crystal	space group	system	theory	remark	result
hydrogenated amorphous carbon with 36 atomic percent hydrogen (simulated as C96H54)	-	one CO molecule, min.-energy site, 1 cell, d(center–nearest atom) = 2.67 Å in pristine glass, min. contact d(O···H) = 2.52 Å	r2SCAN+rVV10	not checked against measurements; the glass is a bond-switching model; for the intact gas, which may also react with the glass	solution energy (from the free gas, negative if bound) -0.39 eV; zero-point correction to the solution energy 0.03 eV
the C54 TiSi2(001) / 11.9 N atoms per nm² / C54 TiSi2(001) junction	-	listed from the bottom up, close-packed rows parallel, with a the shortest axis and c the longest	PBEsol + Landauer transport	the same calculation in r2SCAN missed its lab check on sharp joins of pure metals; an idealized interface	specific resistance 3.40 fΩ m²; mean electron reflection probability 64.7 %; Landauer conductance per area 0.1901 ×10¹⁵ S/m²
amorphous indium gallium zinc oxide with an atomic ratio of In:Ga:Zn = 1:1:2	-	O atom (bonded to 1 In, 1 Ga and 2 Zn at 1.90 to 2.28 Å), no defects, quench #6	HSE06 on r2SCAN geometries	such values missed their lab check; a learned potential made the glass	quadrupole coupling C_Q of ¹⁷O 4.46 MHz
bare Ir(111)	-	C atom (bonded to H and 2 C, and to Ir of the surface; C-C 1.49 to 1.52 Å, C-surface Ir 2.19 Å) of intact adsorbed RuCp2, coverage 0.98 per nm²	r2SCAN ΔSCF on r2SCAN+rVV10 geometries	not checked against measurements; partly dissociated, with a bond stretched by over 18%; at best metastable, as a reacted form is lower	core-level C 1s binding-energy shift (relative to C bonded to H, 2 C and Ru in gaseous RuCp2, after adding the adsorbate-free surface's work function) -0.51 eV; initial-state part of the C 1s shift (relative to C bonded to H, 2 C and Ru in gaseous RuCp2, after adding the adsorbate-free surface's work function) 2.22 eV; final-state (screening) part of the C 1s shift (relative to C bonded to H, 2 C and Ru in gaseous RuCp2, after adding the adsorbate-free surface's work function) -2.73 eV
BN	F-43m	interstitial B, charge +2, spin 1/2, about C3v symmetry, nucleus: N with 4 B at 1.50 to 1.59 Å, 2.49 Å from the atom with the most spin, mean of 3 alike	PBEsol on HSE06 geometries	this charge is never the stable one	isotropic ¹⁴N hyperfine coupling a 8.80 MHz; axial ¹⁴N hyperfine coupling b (A∥ = a + 2b) 1.25 MHz; quadrupole coupling eQVzz/h of ¹⁴N 0.41 MHz; net spin on the atom (in its Voronoi cell) 0.023 electrons
slab model of the monoclinic Hf0.5Zr0.5O2 (001) surface (P21/c, free-standing, 7 cation layers)	-	bare, with alternating planes of hafnium and zirconium	r2SCAN+rVV10	not checked against measurements	surface energy (mean of both faces) 1.9 J/m²; energy relative to the bulk monoclinic (P21/c) phase 458.1 meV per cation; energy of the crystal that it was cut from relative to the bulk monoclinic (P21/c) phase 0.4 meV per cation; magnitude of the difference between its faces' vacuum levels 0.11 eV
aqueous conversion of [Sc(HPO4)(H2O)5]⁺ (pentagonal bipyramidal, singlet, ligand bound by 2 phosphoryl O, protonated at phosphoryl O) to [Sc(HPO4)(H2O)6]⁺ (capped trigonal prismatic, singlet, ligand bound by 1 phosphoryl O, protonated at phosphoryl O)	-	balanced by liquid water; ligand, in any protonation state: phosphate	LC-ωPBE-D3(BJ)/SMD//B3LYP-D4 with no outer waters	not checked against measurements	standard Gibbs energy change at 25 °C 13.0 kJ/mol
reactant adduct of the vapor-phase abstraction step RuF5 + SiCl3 → RuF4 + SiCl3F	-	quintet	r2SCAN-D4//ωB97X-D3(BJ)	not checked against measurements	enthalpy at 298 K relative to the separated reactants -82.3 kJ/mol